DFT results

| Formula | Case | Theory | Remark | Gain of s electrons in the atom's sphere (relative to the same atom without the defect) |
|---|---|---|---|---|
| amorphous 1:1:2 indium-gallium-zinc oxide | Zn atom (with a share of the trapped electrons; neighbours O at 1.91, 1.95 and 2.02 Å; nearest metal In at 2.60 Å; 2.06 Å from the defect) at an O vacancy holding one H (charge -1; as H on metal; the missing O was bonded to 2 Ga and 1 Zn; nearest metals In at 1.8 Å, Zn at 2.1 Å, Ga at 2.7 Å, In at 3.0 Å and Ga at 3.1 Å) | DFT (r2SCAN) | a learned potential made the glass; it may ionize in a larger cell; metals trap two of the electrons, and in HSE06 such forms are almost never as stable as charge +1 | 0.05 |
| amorphous InGaZnO4 (a-InGaZnO4) | Ga atom (with a share of the trapped electrons; neighbours O at 1.84, 1.88 and 1.89 Å; nearest metal In at 2.63 Å; 2.2 Å from the defect) at an O vacancy holding one H (charge -1; as H on metal; the missing O was bonded to 1 In and 3 Ga; nearest metals Ga at 2.0 Å, Ga at 2.2 Å, Ga at 2.5 Å, In at 2.5 Å and In at 2.9 Å) | DFT (r2SCAN) | a learned potential made the glass; metals trap two of the electrons, and in HSE06 such forms are almost never as stable as charge +1 | 0.07 |
| amorphous 4:2:3 indium-gallium-zinc oxide | In atom (with a share of the trapped electrons; neighbours O at 2.14, 2.15 and 2.24 Å; nearest metal Zn at 2.52 Å; 1.83 Å from the defect) at an O vacancy holding one H (charge -1; as H on metal; the missing O was bonded to 1 In, 1 Ga and 1 Zn; nearest metals Zn at 1.8 Å, In at 1.8 Å, In at 2.8 Å, In at 2.9 Å and Ga at 3.1 Å) | DFT (r2SCAN) | a learned potential made the glass; metals trap two of the electrons, and in HSE06 such forms are almost never as stable as charge +1 | 0.22 |
| amorphous 1:1:4 indium-gallium-zinc oxide | Zn atom (with a share of the trapped electrons; neighbours O at 1.97, 2.05 and 2.07 Å; nearest metal Zn at 2.50 Å; 1.58 Å from the defect) at an O vacancy holding one H (charge -1; as H on metal; the missing O was bonded to 4 Zn; nearest metals Zn at 1.1 Å, Zn at 1.6 Å, Zn at 2.2 Å, Zn at 3.2 Å and Zn at 3.3 Å) | DFT (r2SCAN) | a learned potential made the glass; metals trap two of the electrons, and in HSE06 such forms are almost never as stable as charge +1; includes a lasting rearrangement of the glass | 0.04 |
| a-In-Zn-O (cation ratio In:Zn = 1:5) | Zn atom (with a share of the trapped electrons; neighbours O at 2.01, 2.05 and 2.21 Å; nearest metal Zn at 2.68 Å; 2.54 Å from the defect) at interstitial H (charge -1; as a hydroxyl; nearest metals In at 2.3 Å, Zn at 2.4 Å, Zn at 2.5 Å, Zn at 2.5 Å and Zn at 2.6 Å) | DFT (r2SCAN) | a learned potential made the glass; metals trap two of the electrons, and in HSE06 such forms are almost never as stable as charge +1 | 0.07 |
| amorphous In-Ga-Zn oxide (In:Ga:Zn = 4:1:1) | Ga atom (with a share of the trapped electrons; neighbours O at 1.88, 1.88 and 1.90 Å; nearest metal In at 2.77 Å; 1.32 Å from the defect) at an O vacancy (charge 0; the missing O was bonded to 2 In, 1 Ga and 1 Zn; nearest metals Ga at 1.3 Å, In at 2.0 Å, In at 2.4 Å, Zn at 2.5 Å and In at 3.5 Å) | DFT (r2SCAN) | a learned potential made the glass | 0.12 |
| a-In-Ga-O (cation ratio In:Ga = 1:5) | In atom (with a share of the trapped electrons; neighbours O at 2.13, 2.14, 2.15, 2.24 and 2.49 Å; nearest metal Ga at 2.92 Å; 2.0 Å from the defect) at an O vacancy (charge 0; the missing O was bonded to 2 In and 2 Ga; nearest metals In at 2.0 Å, In at 2.0 Å, Ga at 2.1 Å, Ga at 2.5 Å and Ga at 3.1 Å) | DFT (r2SCAN) | a learned potential made the glass | 0.08 |
| amorphous 1:3:6 indium-gallium-zinc oxide | In atom (with a share of the trapped electrons; neighbours O at 2.09, 2.18, 2.32, 2.57 and 2.61 Å; nearest metal Zn at 2.78 Å; 1.91 Å from the defect) at an O vacancy (charge 0; the missing O was bonded to 1 In and 2 Zn; nearest metals Zn at 1.6 Å, Zn at 1.7 Å, In at 1.9 Å, Zn at 3.0 Å and Zn at 3.0 Å) | DFT (r2SCAN) | a learned potential made the glass | 0.08 |
| amorphous In-Ga-Zn oxide (In:Ga:Zn = 1:3:2) | Ga atom (with a share of the trapped electrons; neighbours O at 1.83, 1.90 and 1.99 Å; nearest metal In at 2.57 Å; 2.92 Å from the defect) at interstitial H (charge -1; as a hydroxyl; nearest metals Zn at 2.4 Å, Zn at 2.5 Å, Zn at 2.8 Å, In at 2.9 Å and Ga at 2.9 Å) | DFT (r2SCAN) | a learned potential made the glass; metals trap two of the electrons, and in HSE06 such forms are almost never as stable as charge +1 | 0.05 |
| amorphous In-Ga oxide (In:Ga = 2:1) | In atom (with a share of the trapped electrons; neighbours O at 2.12, 2.18, 2.34 and 2.49 Å; nearest metal In at 2.79 Å; 3.41 Å from the defect) at interstitial H (charge -1; as a hydroxyl; nearest metals Ga at 2.4 Å, In at 2.4 Å, Ga at 2.4 Å, In at 2.7 Å and Ga at 2.7 Å) | DFT (r2SCAN) | a learned potential made the glass; the structure isn't a minimum in HSE06; metals trap two of the electrons, and in HSE06 such forms are almost never as stable as charge +1 | 0.22 |
| amorphous In2O3 (a-In2O3) | In atom (with a share of the trapped electrons; neighbours O at 2.10, 2.18, 2.19 and 2.25 Å; nearest metal In at 2.83 Å; 3.87 Å from the defect) at interstitial H (charge -1; as a hydroxyl; nearest metals In at 2.6 Å, In at 2.7 Å, In at 2.8 Å, In at 2.8 Å and In at 3.1 Å) | DFT (r2SCAN) | a learned potential made the glass; it may ionize in a larger cell; metals trap two of the electrons, and in HSE06 such forms are almost never as stable as charge +1; includes a lasting rearrangement of the glass | 0.11 |
| amorphous In-Ga-Zn oxide (In:Ga:Zn = 2:1:2) | Zn atom (with a share of the trapped electrons; neighbours O at 1.97, 2.02 and 2.19 Å; nearest metal Ga at 2.55 Å; 1.58 Å from the defect) at an O vacancy (charge 0; the missing O was bonded to 1 In, 1 Ga and 1 Zn; nearest metals Ga at 1.5 Å, Zn at 1.6 Å, In at 2.2 Å, Zn at 3.3 Å and Zn at 3.4 Å) | DFT (r2SCAN) | a learned potential made the glass | 0.06 |